DFT results

Crystal; Symmetry; Case; Functional; Result
Sc3Ta3Bi2; Amm2, #38; at 2 GPa; DFT (LDA); density of states within about 0.2 eV of the Fermi energy 1.000 states/eV per atom
nickel disilicide (NiSi2); Fm-3m, #225; -2% uniaxial strain along [001]; revPBE; "density of states within about 0.2 eV of the Fermi energy 0.304 states/eV per atom; mean magnitude of the group velocity on the Fermi surface 6.934 10⁵ m/s; energy relative to the unstrained structure 1.459 meV atom⁻¹; uniaxial stress (tension positive) -1.558 GPa"
Mn2FeCo; P4mm, #99; +0.75% biaxial strain in the (110) plane; DFT-PBE; "density of states within about 0.2 eV of the Fermi energy 0.929 states/eV per atom; mean magnitude of the group velocity on the Fermi surface 1.926 10⁵ m/s; spin polarization near the Fermi level 55.28 %; maximum local spin moment 2.637 μ_B; energy relative to the unstrained structure 1.262 meV atom⁻¹; average of the two in-plane principal stresses (tension taken as positive) 2.631 GPa"
MnFeGe2; P2_1, #4; -1.6% uniaxial strain along [100]; DFT (r2SCAN); "density of states within about 0.2 eV of the Fermi energy 0.506 states/eV per atom; spin polarization near the Fermi level -9.31 %; maximum local spin moment 2.684 μ_B"
Hf4AlGeC2; P-6m2, #187; on the lattice of Ti4AlGeC2; DFT-PBE; density of states within about 0.2 eV of the Fermi energy 0.332 states/eV per atom
W2Mo5; C2/m, #12; -; DFT-PBE; density of states within about 0.2 eV of the Fermi energy 0.575 states/eV per atom
WC-type niobium(III) nitride; -; -1.5% biaxial strain in the (0001) plane; optB88-vdW; density of states within about 0.2 eV of the Fermi energy 0.105 states/eV per atom
HfTi3C2N2; Pmm2; +3% uniaxial strain along [010]; DFT (r2SCAN); density of states within about 0.2 eV of the Fermi energy 0.278 states/eV per atom